Computed values

Ga8Te4SeS3 (P3m1) by PET-OMat-S+D3(BJ) (machine-learned potential) → bulk modulus 30 GPa
GaAs (gallium arsenide) by PET-OMat-S (machine-learned potential) → bulk modulus 59 GPa; vs measured: bulk modulus = 78.9 GPa (zincblende, low-temperature limit)
BaSr7Zn4S12 (Pm, No. 6) by PET-MAD-S 1.6+D3(BJ) (machine-learned potential) → bulk modulus 53 GPa
W3ZrGeSi4 (Cm, No. 8) by MACE-MPA-0 (machine-learned potential) → bulk modulus 186 GPa
Cd2MnS3 (Imm2, No. 44) by MACE-MPA-0 (machine-learned potential) → bulk modulus 52 GPa
LiAgCO3 (P21, No. 4) by SevenNet-0 (machine-learned potential) → bulk modulus 31 GPa
Ge (germanium) by WC → bulk modulus 69 GPa; vs measured: bulk modulus = 77 GPa (diamond structure, single crystal)
Cd2MgZnSe4 (Pm) by PBEsol → bulk modulus 53 GPa
HfTi2N3 (I4/mmm, No. 139) by PET-OMAD-S (machine-learned potential) → bulk modulus 249 GPa
Sn4TeS3 (Pm-3m) by PET-OMat-S (machine-learned potential) → bulk modulus 53 GPa
Cd3Br5Cl (Cm, No. 8) by PET-MAD-S 1.6+D3(BJ) (machine-learned potential) → bulk modulus 21 GPa
Ta2NbC3 (Immm) by PET-OMAD-S (machine-learned potential) → bulk modulus 297 GPa
PtBi2 (platinum dibismuthide) (I4/mmm, No. 139) by PBE → bulk modulus 52 GPa
CdMg2ZnS3Se (Cm, No. 8) by PET-OMAD-S (machine-learned potential) → bulk modulus 58 GPa
Al6AsP2Sb3 (P31m, No. 157) by PET-MAD-S 1.6 (machine-learned potential) → bulk modulus 62 GPa
SnPtS2Se2 (Pm, No. 6) by MACE-MPA-0+D3(BJ) (machine-learned potential) → bulk modulus 44 GPa
BaSr3F8 (C2/m, No. 12) by SevenNet-l3i5+D3(BJ) (machine-learned potential) → bulk modulus 69 GPa
ZrWC2 (P-6m2, No. 187) by PET-OMAD-S (machine-learned potential) → bulk modulus 257 GPa
Na3AuO (Pm-3m) by PBEsol → bulk modulus 35 GPa
Hf2Zr2C3N (R-3m) by PET-MAD-S 1.6 (machine-learned potential) → bulk modulus 220 GPa
Zr4O4TeS3 (R3, No. 146) by PBE → bulk modulus 119 GPa
MgZn3Se4 (P-43m, No. 215) by PET-OMAD-S (machine-learned potential) → bulk modulus 57 GPa
MoSi7C8 (R3m, No. 160) by PET-MAD-S 1.6 (machine-learned potential) → bulk modulus 207 GPa
In2GaB2AlAs6 (Cm, No. 8) by PET-MAD-S 1.6 (machine-learned potential) → bulk modulus 75 GPa